At the a mean-field microkinetic model on rev-vdW-DF2 (worse than guessing on published processes) level, thermal ALD of ruthenium films on Ru(0001) from RuOF4, with CH3CH(CH3)OH as the second reactant (doses: 10 Pa for 2 s then 100 Pa for 10 s, with 5 s purges) (remark: this model missed its lab check; no growth of Ru, with solid RuO2 favoured; that may be false, as this functional puts deposition too far uphill) shows a net Ru growth per cycle (200 °C) of 0.00 atoms/nm² and a net Ru growth per cycle (300 °C) of 0.00 atoms/nm².

According to a mean-field microkinetic model on rev-vdW-DF2 (worse than guessing on published processes), the RuCl4 → SiHCl3 → H2 thermal ALD cycle for RuSi on the Ru/Si-terminated RuSi(110) substrate (CsCl structure type) (doses: 10 Pa for 2 s then 100 Pa for 10 s then 100 Pa for 10 s, with 5 s purges) (remark: this model missed its lab check; growth from the precursor alone may be false; some by-products' volatility is assumed; self-limited growth, off the film's composition) has a net Ru growth per cycle (100 °C) of 0.84 atoms/nm² and a net Si growth per cycle (100 °C) of 0.40 atoms/nm².